DFT results

Calculations on B₂AsSb in P-4m2, no. 115 (-1.5% uniaxial strain along [001]) with PBEsol+D3 yield a volume of 15.7 Å³ per atom.

With PBEsol+DMFT, we obtain for Pt₂Ni₄Al₃Ge₃ in I4/mmm, no. 139 a largest lasting moment of a d shell in the paramagnet of 0.038 μB, a largest instantaneous moment of a d shell of 0.935 μB and a mass enhancement of the quasiparticles of 1.081.

Calculations on Zr₃N₂ in R-3m, no. 166 (at 4.5 GPa) with rMS-RPBEl yield a density of states within about 0.2 eV of the Fermi level of 0.478 states/eV per atom.

With BEEF-vdW, we obtain for WMoSi₂ in P-6m2, no. 187 a formation energy of -0.16 eV per atom.

Calculations on ScIn4N5 in I-4m2 with hybrid DFT (HSE06) (remark: doubtful: it includes the strain energy of another functional's geometry) yield a formation energy of -0.28 eV per atom.

With optPBE-vdW, we obtain for TiNbW₂N₄ in Pmm2, no. 25 a density of states within about 0.2 eV of the Fermi level of 0.315 states/eV per atom.

With DFT (LDA), we obtain for SrCa₂LaRh in P4/mmm, no. 123 a formation energy of -0.26 eV per atom.

With DFT (r2SCAN), we obtain for Heusler TiNi2Ga in Fm-3m a density of states within about 0.2 eV of the Fermi level of 0.783 states/eV per atom and a mean Fermi velocity of 3.068 10⁵ m/s.

With rigid-ion Morse (force field), we obtain for lithium barium orthosilicate in I-42m, no. 121 a lowest optical phonon at the zone centre (negative if imaginary) of 139.0 cm⁻¹.

Calculations on Ge₂SeS in Pmc2₁, no. 26 with r2SCAN+rVV10 yield a volume of 22.4 Å³ per atom.

Calculations on MgCdS₂ in Pc, no. 7 with DFT (r2SCAN) yield a volume of 23.0 Å³ per atom.

With PET-MAD-S 1.6 (machine-learned potential), we obtain for KLiHgF₆ in P312, no. 149 a formation energy of -1.96 eV per atom.

With DFT (r2SCAN), we obtain for Au3Si in Cmmm a volume of 17.3 Å³ per atom.

With DFT (LDA), we obtain for AuAgSn in Imm2, no. 44 a calculated band gap of 0.00 eV.

Calculations on Mg₂ZnSTe₂ in Imm2, no. 44 with PBEsol+D3 yield a volume of 27.1 Å³ per atom.

With r2SCAN+SOC, we obtain for Ta₃Mo₅ in Amm2, no. 38 a formation energy of -0.13 eV per atom.